Relaxed structures from a DFT study of Y on Mo's site in free-standing monolayer 2H-MoSe2

They can include metastable forms and reference structures, such as a clean host or a free molecule. Learned potentials proposed many of the starting structures, and made any amorphous part.

A slab (Mo35Se72Y, charge +1), relaxed in rev-vdW-DF2:
108
Lattice="19.8217 0 0 -9.9108 17.1661 0 0 0 19" pbc="T T F"
Se 6.61 1.913 7.825
Se 9.91 1.913 7.82
Se 13.203 1.912 7.824
Se 16.524 1.904 7.846
Se 0.002 2.148 7.794
Se 4.962 4.769 7.825
Se 8.261 4.769 7.826
Se 11.558 4.771 7.823
Se 14.856 4.773 7.825
Se -1.679 4.866 7.812
Se 1.675 4.879 7.803
Se 6.611 7.626 7.82
Se 9.911 7.625 7.823
Se 13.209 7.626 7.821
Se -3.313 7.655 7.816
Se -0.002 7.669 7.819
Se 3.312 7.654 7.82
Se -4.939 10.47 7.816
Se -1.647 10.494 7.817
Se 1.646 10.495 7.817
Se 4.939 10.473 7.818
Se 8.257 10.478 7.824
Se 11.562 10.479 7.825
Se -6.537 13.279 7.812
Se -3.271 13.33 7.819
Se 0.001 13.344 7.817
Se 3.273 13.333 7.817
Se 6.541 13.285 7.815
Se 9.911 13.357 7.846
Se -8.05 16.094 7.793
Se 8.06 16.097 7.777
Se -4.848 16.177 7.802
Se -1.626 16.207 7.82
Se 1.628 16.207 7.818
Se 4.864 16.188 7.815
Se 3.273 1.889 7.861
Mo 6.647 -0.001 9.499
Mo 9.912 0.006 9.498
Mo 13.169 -0.001 9.498
Mo 4.953 2.86 9.499
Mo 8.262 2.859 9.498
Mo 11.555 2.864 9.498
Mo 14.857 2.864 9.499
Mo -1.686 2.998 9.499
Mo 1.66 3.031 9.5
Mo 6.607 5.725 9.498
Mo 9.911 5.722 9.498
Mo 13.209 5.725 9.498
Mo -3.327 5.766 9.498
Mo 0.002 5.776 9.499
Mo 3.323 5.758 9.499
Mo -1.658 8.601 9.498
Mo 1.654 8.603 9.498
Mo 4.961 8.581 9.498
Mo 8.258 8.575 9.498
Mo 11.563 8.577 9.498
Mo 14.862 8.581 9.498
Mo -6.581 11.403 9.498
Mo -3.292 11.43 9.498
Mo -0.001 11.444 9.498
Mo 3.29 11.434 9.498
Mo 6.584 11.405 9.498
Mo 9.908 11.434 9.499
Mo -8.159 14.207 9.499
Mo 8.163 14.22 9.499
Mo -4.907 14.28 9.499
Mo -1.634 14.297 9.498
Mo 1.636 14.299 9.498
Mo 4.908 14.278 9.498
Mo -6.456 17.088 9.5
Mo 6.485 17.125 9.499
Y 9.897 17.157 9.502
Se 3.274 1.89 11.139
Se 6.611 1.913 11.173
Se 9.911 1.912 11.176
Se 13.203 1.912 11.173
Se 16.523 1.904 11.152
Se 0.002 2.149 11.206
Se 4.962 4.77 11.173
Se 8.261 4.769 11.171
Se 11.558 4.771 11.173
Se 14.856 4.774 11.172
Se -1.679 4.867 11.185
Se 1.675 4.881 11.196
Se 6.611 7.627 11.176
Se 9.911 7.624 11.173
Se 13.209 7.626 11.175
Se -3.313 7.655 11.18
Se -0.002 7.67 11.177
Se 3.312 7.655 11.176
Se -4.938 10.47 11.18
Se -1.646 10.494 11.178
Se 1.645 10.496 11.179
Se 4.939 10.473 11.178
Se 8.257 10.477 11.173
Se 11.562 10.479 11.172
Se -6.536 13.279 11.186
Se -3.27 13.33 11.177
Se 0.001 13.344 11.179
Se 3.272 13.333 11.179
Se 6.54 13.284 11.182
Se 9.911 13.357 11.153
Se -8.048 16.093 11.208
Se 8.058 16.096 11.223
Se -4.846 16.176 11.196
Se -1.626 16.207 11.176
Se 1.628 16.207 11.178
Se 4.864 16.188 11.182

A slab (Mo35Se72Y, charge -1), relaxed in rev-vdW-DF2:
108
Lattice="19.8217 0 0 -9.9108 17.1661 0 0 0 19" pbc="T T F"
Se 3.294 1.903 7.85
Se 6.613 1.909 7.829
Se 9.911 1.909 7.828
Se 13.212 1.908 7.829
Se -0.002 2.137 7.781
Se 4.959 4.772 7.83
Se 8.261 4.769 7.828
Se 11.562 4.768 7.829
Se 14.864 4.77 7.829
Se -1.672 4.866 7.814
Se 1.674 4.856 7.82
Se 6.609 7.628 7.828
Se 9.911 7.627 7.828
Se 13.213 7.628 7.828
Se -3.308 7.656 7.82
Se 0.001 7.668 7.82
Se 3.308 7.654 7.819
Se -4.938 10.476 7.819
Se -1.646 10.496 7.821
Se 1.645 10.495 7.821
Se 4.936 10.474 7.819
Se 8.257 10.484 7.83
Se 11.564 10.484 7.829
Se -6.547 13.291 7.821
Se -3.275 13.335 7.82
Se -0.002 13.344 7.821
Se 3.271 13.331 7.82
Se 6.543 13.288 7.82
Se 9.91 13.362 7.85
Se -8.072 16.104 7.781
Se 8.059 16.099 7.781
Se -4.874 16.19 7.822
Se -1.631 16.204 7.82
Se 1.627 16.203 7.82
Se 4.861 16.181 7.814
Se 16.54 1.894 7.861
Y 19.817 0.003 9.5
Mo 4.96 2.862 9.5
Mo 8.263 2.863 9.5
Mo 11.561 2.861 9.5
Mo 14.865 2.862 9.5
Mo -1.659 3.004 9.5
Mo 1.678 2.981 9.5
Mo 6.611 5.724 9.5
Mo 9.911 5.721 9.5
Mo 13.214 5.723 9.5
Mo -3.32 5.767 9.5
Mo -0.002 5.783 9.5
Mo 3.321 5.769 9.5
Mo -4.953 8.586 9.5
Mo -1.653 8.603 9.5
Mo 1.654 8.602 9.5
Mo 4.952 8.585 9.5
Mo 8.259 8.579 9.5
Mo 11.563 8.578 9.5
Mo -6.578 11.406 9.5
Mo -3.29 11.436 9.499
Mo -0.001 11.444 9.499
Mo 3.288 11.433 9.5
Mo 6.575 11.405 9.5
Mo 9.912 11.439 9.5
Mo -8.172 14.234 9.5
Mo 8.168 14.222 9.5
Mo -4.907 14.277 9.5
Mo -1.638 14.297 9.5
Mo 1.634 14.296 9.5
Mo 4.902 14.276 9.5
Mo -6.502 17.126 9.5
Mo 6.48 17.101 9.501
Mo -3.256 17.16 9.5
Mo -0.001 17.163 9.5
Mo 3.256 17.158 9.5
Se 16.54 1.895 11.139
Se 3.294 1.903 11.151
Se 6.614 1.909 11.171
Se 9.911 1.908 11.172
Se 13.212 1.908 11.171
Se -0.002 2.136 11.219
Se 4.96 4.772 11.17
Se 8.261 4.769 11.172
Se 11.562 4.769 11.171
Se 14.864 4.77 11.171
Se -1.672 4.866 11.187
Se 1.674 4.856 11.18
Se 6.609 7.628 11.172
Se 9.911 7.627 11.172
Se 13.213 7.628 11.172
Se -3.308 7.656 11.179
Se 0.001 7.668 11.179
Se 3.308 7.655 11.181
Se -4.937 10.476 11.18
Se -1.646 10.496 11.178
Se 1.644 10.495 11.178
Se 4.935 10.474 11.181
Se 8.257 10.484 11.17
Se 11.565 10.484 11.171
Se -6.547 13.291 11.178
Se -3.275 13.335 11.179
Se -0.002 13.344 11.178
Se 3.27 13.331 11.179
Se 6.542 13.288 11.18
Se 9.91 13.361 11.15
Se -8.072 16.104 11.219
Se 8.06 16.099 11.219
Se -4.873 16.19 11.178
Se -1.63 16.204 11.18
Se 1.626 16.203 11.179
Se 4.86 16.181 11.186
